## amorphous HfO2 surface with an OH density of 6.7 nm⁻², reaction HfCl4 → HfCl3* + Cl* at a full inhibitor layer of butyl(dimethylamino)dimethylsilane (bound by SiMe2(nBu)(NMe2) + H* → SiC6H15* + C2H7N; 2.5 per nm²), less one molecule per cell,, surface cell area 1.19 nm²
r2SCAN+rVV10 results
remark: not checked against measurements; one patch of a glass that a learned potential made
ΔE_rxn (separated reactants → adsorbed products): -1.24 eV